Computed values

When orthorhombic LaCu4Zn2 (Pnma) is calculated with r²SCAN+rVV10, the density is 8.11 g/cm³, the energy above competing phases is 15 meV/atom, the cohesive energy is 3.65 eV/atom and the states at Fermi level is 0.49 per eV per atom.